Calculations on the (001) surface of Fr5HF4 (space group I4/m) (12.3 Å film) with PBEsol yield a computed band gap of 2.5 eV. With HSE06+D3, we obtain for monoclinic Mo2WSe3Te3 (space group Cm) a computed band gap of 1.4 eV. Calculations on a (010)-oriented surface of monoclinic PbLi2Rb2O4 (space group C2/m) (3.4 Å film) with r²SCAN yield a computed band gap of 2.1 eV. With WC, we obtain for a (101)-oriented surface of tetragonal PbCaBa (space group P4/nmm) (8.9 Å film) (remark: doubtful: the gap is so narrow that the bands may be crossed or inverted) a computed band gap of 0.1 eV. Calculations on a two-dimensional structure of monoclinic ordered In0.875Ga0.125Se (space group Cm) (2 layers) with HSE12s+SOC yield a computed band gap of 1.8 eV. Calculations on Ta8VCrC8 (space group P4/m) with GAM yield a computed band gap of 0.0 eV. Calculations on monoclinic ordered Hf0.5Ti0.5MoN2 (space group C2/m) with r2SCAN+rVV10 yield a computed band gap of 0.0 eV. With PBEsol, we obtain for monoclinic MgCa3Ba4Ge4 (space group Pm) a computed band gap of 0.2 eV. Calculations on the (110) surface of BaLa3 (space group P4/mmm) (7.9 Å film) with HISS yield a computed band gap of 0.0 eV. With HSEsol, we obtain for a sheet of TlOCl (space group Pmmn) (2 layers) a computed band gap of 2.1 eV. With HSE06, we obtain for a (11-20)-oriented surface of trigonal GaBaGeH (space group P3m1) (6.5 Å film) a computed band gap of 0.5 eV. Calculations on Cs2TlSb (space group Imm2) with PBEsol+D3(BJ) yield a computed band gap of 0.2 eV. Calculations on rhombohedral Ga3In2AlPAs5 (space group R3) with r²SCAN yield a computed band gap of 0.6 eV. Calculations on the (11-20) surface of NaLuPo2 (space group R-3m) (6.6 Å film) with HSE06 yield a computed band gap of 1.2 eV. Calculations on tetragonal AuRb5O2Te (space group P4/mmm) with SCAN yield a computed band gap of 1.4 eV. Calculations on a (010)-oriented surface of orthorhombic Y3Si (space group Pnma) (9.0 Å film) with r²SCAN yield a computed band gap of 0.0 eV. With HSEsol, we obtain for a (100)-oriented surface of triclinic AlCu5Pt4 (space group P-1) (8.4 Å film) a computed band gap of 0.0 eV. Calculations on a (010)-oriented surface of orthorhombic PdK2S2 (space group Cmc2_1) (22.9 Å film) with HSE06 yield a computed band gap of 1.3 eV. With HSE06, we obtain for a (100)-oriented surface of tetragonal AlAuTi (space group I4mm) (8.8 Å film) a computed band gap of 0.0 eV. Calculations on a (100)-oriented surface of monoclinic In2Cu2Sb (space group C2/m) (4.3 Å film) with TASK yield a computed band gap of 0.0 eV. With r²SCAN, we obtain for a (001)-oriented surface of tetragonal Pt4Rh5 (space group I4/mmm) (7.7 Å film) a computed band gap of 0.0 eV. Calculations on a (0001) film of Fe2Co3 (about 8 Å thick ({111} on the underlying cubic axes)) with LDA yield a computed band gap of 0.0 eV. With r²SCAN, we obtain for a (110)-oriented surface of cubic CuAg2Mg (space group Fm-3m) (11.1 Å film) a computed band gap of 0.0 eV. Calculations on a (010)-oriented surface of monoclinic InPt2Ba2 (space group C2/c) (9.3 Å film) with PBEsol yield a computed band gap of 0.0 eV.